Calculated properties

Crystal, Symmetry, Case, Theory, Remark, Result
cubic germanium, Fd-3m, "Si dopant on the Ge lattice site at the Shockley partial with 90° between its line and Burgers vector, Burgers vector 1/6⟨112⟩, line along ⟨110⟩, glide plane (111), core structure: glide set, with the double-period reconstruction, one defect per 16.1 Å of line", DFT-r2SCAN, this method missed its lab check in Si, "segregation energy to the dislocation with EF at VBM + 0.02 eV, sign chosen so that positive means attraction 0.08 eV; segregation energy to the dislocation with EF at VBM + 0.24 eV, sign chosen so that positive means attraction 0.08 eV"
amorphous In-Ga mixed oxide with a molar In-to-Ga ratio of 1:2, -, "In atom (with a share of the trapped electrons; neighbours O at 2.10, 2.14, 2.39 and 2.49 Å; nearest metal Ga at 2.75 Å; 1.9 Å from the defect) at an O vacancy (charge 0; the missing O was bonded to 2 In and 1 Ga; nearest metals Ga at 1.6 Å, In at 1.9 Å, In at 2.4 Å, Ga at 3.0 Å and Ga at 3.4 Å)", HSE06 on r2SCAN geometries, "such values missed their lab check, which had only other elements; a learned potential made the glass", C_Q(¹¹⁵In) -387 MHz; EFG asymmetry parameter η 0.71
amorphous In2O3, -, "In atom (bonded to 6 O; to 5 O without the defect; 3.79 Å from the defect) at interstitial H (charge -1; as a hydroxyl; nearest metals In at 2.3 Å, In at 2.6 Å, In at 2.7 Å, In at 2.8 Å and In at 3.0 Å)", HSE06 on r2SCAN geometries, "such values missed their lab check, which had only other elements; a learned potential made the glass; it may ionize in a larger cell; metals trap two of the electrons, and in HSE06 such forms are almost never as stable as charge +1; includes a lasting rearrangement of the glass", C_Q(¹¹⁵In) 230 MHz
otherwise uncovered silicon (001) surface with 2×1 periodicity, -, "reaction OH* → O* + H* (decomposition of an adsorbed fragment; the group's H moves to a surface Si atom that is two bonds from its site, and its O atom bonds to a surface Si atom that is bonded to its site) at the two atoms of one dimer (Si-OH and Si-H), slab model with a 2.36 nm² lateral cell", transition-state theory on rev-vdW-DF2//r2SCAN+rVV10, r2SCAN+rVV10 missed its lab check on barriers; a spin crossing wasn't calculated; its electronic state is in doubt, "lg(k/s⁻¹), path start → TS, at 400 °C 2.1; lg(k/s⁻¹), path start → TS, at 600 °C 4.5; lg(k/s⁻¹), path start → TS, at 800 °C 6.0; lg(k/s⁻¹), path start → TS, at 1000 °C 7.0"
alpha-aluminum(III) oxide, R-3c, "P incorporated on the Al sublattice (P_Al), μ_tot(q = 0) = 0 μB, μ_tot(q = -1) = 1 μB", DD-r2SCAN, from an extrapolated curve; such values missed their lab check, "Franck–Condon shift dFC in charge state -1, from the geometry of charge state 0 4.21 eV; dimensionless Huang–Rhys coupling constant S for the defect relaxing in charge state -1 from its charge 0 geometry 88"
the first transition state in the aqueous cleavage of the Hf-O bond of Hf(OH)3-OZr(OH)3 (a cluster model of doped or mixed HfO2) by HF2⁻, -, "3 further explicit waters, etchant at 1 mol/L, a path on which the metal first binds the new group; at this point: Hf-F forms", B3LYP-D4/C-PCM, -, "Hf–O distance to the leaving group 1.981 Å; imag. freq. (abs. value) 81 cm^-1; r(Hf–F, forming) 3.041 Å; entering group–reaction centre–leaving group angle 81 °"
an isolated pair of neutral K and Zr atoms, -, "lowest electronic state found, the interaction energy over the bare nuclei's repulsion", scalar-relativistic r2SCAN, not checked against measurements, Coulomb screening function at an internuclear distance of 0.25 Å 0.187; Coulomb screening function at an internuclear distance of 0.3 Å 0.148; Coulomb screening function at an internuclear distance of 0.35 Å 0.121; Coulomb screening function at an internuclear distance of 0.4 Å 0.0963; Coulomb screening function at an internuclear distance of 0.45 Å 0.0770; Coulomb screening function at an internuclear distance of 0.5 Å 0.0628
hexagonal boron nitride, P6₃mc, I1 stacking fault on (0001), DFT-r2SCAN, not checked against measurements, fault energy per unit area -126 mJ/m²; unrelaxed fault energy -119 mJ/m²
elementary step Hf(NH)I₂* → Hf(NH)I* + I* at the Hf/N-terminated (100) surface of HfN, -, -, rev-vdW-DF2, this method puts whole depositions too far uphill; the program warned about an electronic state, energy of reaction with all species adsorbed separately -0.03 eV
a free-standing (001) film of 6 cation layers cut from polar orthorhombic (Pca21) HfO2, -, "polar axis c, with 2 × (OH⁻ added on the positive face and H⁺ added on the negative face) per 26 Å² cell, faces named by its polarization as cut", one-shot HSE06 on r2SCAN+rVV10 orbitals and geometries, "not checked against measurements; the film left that phase as it relaxed, and what it became depends on the search; sensitive to the arrangement of H; the k-mesh can miss a band edge", surface ionization energy at the positive end of the polarization 7.47 eV; ionization energy of the negative polar surface 7.48 eV; electron affinity (EA) on the face with positive polarisation charge 1.72 eV; EA of the negatively polarized surface 1.72 eV; theoretical band-gap energy (counting any surface states) 5.76 eV
zinc-blende boron monophosphide, F-43m, "Cr incorporated on the B sublattice (Cr_B), defect conc. 1E20/cm³, zero charge, 3 unpaired e⁻", HSE06 (partly with r2SCAN force constants) + T-matrix and Boltzmann transport, "the same calculation in r2SCAN missed its lab check; leaves out scattering by the defect's spin or reorientation; rough, as its electronic state depends on the k-points; rough, as an atom is too loosely held to be harmonic", relative reduction in κph (300 K) 84 %; added lattice thermal resistivity Δ(1/κL) at 300 K 9.7 m K/kW
"bare W(110) vs. amorphous Si₃N₄ (4.3 nm⁻² NH₂, 4.3 nm⁻² NH)", -, "initial uptake of tetrakis(ethylmethylamido)hafnium after the inhibitor trimethoxy(propyl)silane (100 Pa; a full layer wherever it stays), under 10 Pa of precursor", transition-state theory on optB88-vdW//r2SCAN+rVV10 (no better than guessing on published processes), "r2SCAN+rVV10 missed its lab check on sticking probabilities; first steps on ideal surfaces, not a film's selectivity; one patch of a glass that a learned potential made; the slab has a lower form; this approach missed its lab check on selectivity", log10 of the uptake rate ratio of W(110) to Si₃N₄ at 150 °C -13.0
reaction Ru(cyclo[CCHCHCHCH])(Cp)* → Ru(Cp)* + cyclo[CCHCHCHCH]* on Ru(10-11), -, -, rev-vdW-DF2, this method puts whole depositions too far uphill, energy of reaction with all species adsorbed separately -0.05 eV
β-trisilicon tetranitride, -, "As incorporated on the Si sublattice (As_Si), charge 0, spin 1/2, about Cs symmetry, nucleus: N with 2 Si at 1.68 to 1.71 Å and 1 As at 1.93 Å, 1.93 Å from the atom with the most spin, mean of 2 alike", DFT-HSE06, this charge is never the stable one, smallest-magnitude principal value of the ¹⁴N hyperfine tensor 80.9 MHz; ¹⁴N HFC principal value Aii (second largest in magnitude) 81.0 MHz; largest-magnitude principal value of the ¹⁴N hyperfine tensor 114 MHz; core-polarization contribution to the ¹⁴N isotropic hyperfine coupling constant -9.49 MHz
gas-phase reaction SiH3Ph → SiH3 + Ph, -, -, ωB97M-V//PBE0-D3(BJ), not checked against measurements, bond dissociation energy at 298 K (as an enthalpy) 413.2 kJ/mol; reaction Gibbs free energy at 298 K and 1 bar 363 kJ/mol; reaction Gibbs free energy at 500 K and 1 bar 327 kJ/mol; reaction Gibbs free energy at 700 K and 1 bar 293 kJ/mol
inverse spinel dizinc stannate, P4₁22, Hf incorporated on the Sn sublattice (Hf_Sn), DFT-r2SCAN, this charge state isn't settled, "nearest-neighbour distance dNN of Hf (neighbour: O), charge +1 1.98 Å; off-center distance of the Hf dopant, charge state +1 0.13 Å"